diamond cubic Si, Zn–vacancy defect pair (Zn_Si–v_Si), total magnetic moment 0 μB for q = 0 and 1 μB for q = -1; DFT (r2SCAN) (remark: it has rearranged away from the named sites; such values missed their lab check); relaxation energy (charge 0, from the geometry of charge -1) 0.02 eV; Huang Rhys factor (charge 0, from the geometry of charge -1) 0.77; effective phonon energy (charge 0, along the 0/-1 configuration coordinate) 27 meV; relaxation energy (charge -1, from the geometry of charge 0) 0.02 eV; Huang Rhys factor (charge -1, from the geometry of charge 0) 0.72; effective phonon energy (charge -1, along the 0/-1 configuration coordinate) 27 meV